Calculated properties

Task: estimate the revTPSS result for cubic SrVO3 (sheared by +4.5% between the [110] and [001] axes) (remark: doubtful: the k-mesh, or the interpolation on it, may be too coarse).
Answer: spin polarisation near the Fermi level 20.13 % and largest spin moment on one atom 0.353 μB

Q: What does LDA give for WVSTe3 (space group P3m1) (remark: doubtful: the smearing may have much effect on the result)?
A: The spin polarisation near the Fermi level is -4.82 % and the largest spin moment on one atom is 0.360 μB.

Task: estimate the rev-vdW-DF2 result for NiGeS3 (space group P-31m).
Answer: spin polarisation near the Fermi level 24.39 % and largest spin moment on one atom 0.272 μB

Q: What does r2SCAN give for Au5Ni4 (space group C2/m) (remark: doubtful)?
A: The spin polarisation near the Fermi level is -58.33 %.

Q: What does r2SCAN give for Mn3Pd3Pt2Ni2 (space group P4mm)?
A: The spin polarisation near the Fermi level is -37.25 % and the largest spin moment on one atom is 4.082 μB.

Q: What does PBEsol give for Fe6CoNi (space group P-6m2) (remark: doubtful)?
A: The spin polarisation near the Fermi level is -7.58 %.

Task: estimate the PBEsol result for Fe2AlGe (space group Fmm2) ((001)-layered antiferromagnetic order) (remark: doubtful).
Answer: spin polarisation near the Fermi level -7.06 %

Q: What does HSE06 give for Ti3Pd2PtIn3 (space group P-62m) (+2.4% uniaxial strain parallel to [0001]) (remark: doubtful)?
A: The spin polarisation near the Fermi level is -3.36 %, the energy relative to the unstrained cell is 3.931 meV/atom and the uniaxial stress, positive in tension is 2.891 GPa.

Task: estimate the r2SCAN result for SrVF6 (space group Fm-3m) (at the lattice parameters of SrMoF6).
Answer: spin polarisation near the Fermi level 100 % and largest spin moment on one atom 0.883 μB

Q: What does rVV10 give for V3TeSe5 (space group Cm) (on the lattice of Ta3TeSe5)?
A: The spin polarisation near the Fermi level is 61.94 % and the largest spin moment on one atom is 1.450 μB.

Task: estimate the TM result for FeRh4In5 (space group P4/mmm) (at the lattice parameters of FeCo4In5) (remark: doubtful).
Answer: spin polarisation near the Fermi level -7.07 %

Task: estimate the PBEsol result for SmAuO3 (space group Pm-3m).
Answer: spin polarisation near the Fermi level 92.25 % and largest spin moment on one atom 5.339 μB

Task: estimate the TPSS result for InVF6 (space group Fm-3m).
Answer: spin polarisation near the Fermi level 100 % and largest spin moment on one atom 1.843 μB

Q: What does rMS-RPBEl give for PuAl2 (space group Fd-3m) (remark: not the ground state)?
A: The spin polarisation near the Fermi level is 81.05 % and the largest spin moment on one atom is 5.298 μB.

Task: estimate the HSE06 result for CeAs5 (space group P21/m) (at 3 GPa) (remark: doubtful).
Answer: spin polarisation near the Fermi level 6.87 %

Task: estimate the MS-PBEl result for Zr2CoAs2 (space group P63/mmc) (remark: doubtful).
Answer: spin polarisation near the Fermi level -36.79 %

Q: What does mBEEF give for vanadium(IV) oxide (VO2) (space group Cmcm) (+2.25% (001) biaxial strain) (remark: doubtful: the result may owe much to the strain of another method's geometry)?
A: The spin polarisation near the Fermi level is 99.97 %.

Task: estimate the HSE03 result for HfFePd6 (space group P4/mmm) (remark: not the ground state).
Answer: spin polarisation near the Fermi level -11.86 % and largest spin moment on one atom 3.898 μB

Task: estimate the BEEF-vdW result for PtFe6Ni7 (space group P4/mmm) (pressure: 3 GPa).
Answer: spin polarisation near the Fermi level -48.93 % and largest spin moment on one atom 2.683 μB

Task: estimate the LDA result for CaCrCoC2 (space group I-4m2) (spins up-up-down) (remark: doubtful: the run may have ended in a false, metastable or unconverged electronic or spin state).
Answer: spin polarisation near the Fermi level -0.77 % and largest spin moment on one atom 0.056 μB

Q: What does rev-vdW-DF2 give for RbCuGaF6 (space group P312)?
A: The spin polarisation near the Fermi level is -100 % and the largest spin moment on one atom is 0.738 μB.

Task: estimate the optB88-vdW result for NaAc2FeSe6 (space group Fm-3m) (remark: doubtful).
Answer: spin polarisation near the Fermi level -48.85 %

Q: What does PBEsol give for NbCu7 (space group Fm-3m) (+1.6% biaxial strain in the (001) plane)?
A: The spin polarisation near the Fermi level is 25.56 %.

Task: estimate the r2SCAN+rVV10 result for MoSnS2Te2 (space group P-3m1) (at the lattice parameters of ZrSnS2Te2).
Answer: spin polarisation near the Fermi level 54.64 % and largest spin moment on one atom 2.109 μB